Computed values

At the r2SCAN molecular dynamics level, one impact of a neutral 25 eV Cl atom on bare a-InGaZnO4 (normal incidence, impact line 0.86 Å from an O atom 2.0 Å below the top and 1.02 Å from a Zn atom 2.0 Å below the top, slab at 0 K) (remark: one trajectory, not a mean; a learned potential made the glass) shows a final kinetic energy of the remaining atoms after 270 fs of 8.61 eV, a ΔPE at the last time step (270 fs) of 12.36 eV and an energy extracted by the damping forces emulating the rest of the solid over the whole 270 fs run of 3.57 eV.